Simulation summary

Compound & Symmetry & Case & Theory & Remark & Result \\
\hline
Mg2CdZnO4 & I-42m & (100) surface, 7.1 Å film & LDA & - & electron affinity 6.21 eV \\
Sr$_2$ZnGa$_4$Ge$_3$ & No. 115 & neutral Ga vacancy (site 3 of 3), 30-atom supercell, referenced to the pure elements & r2SCAN+SOC & doubtful: it includes the strain energy of another functional's geometry & defect formation energy 0.81 eV \\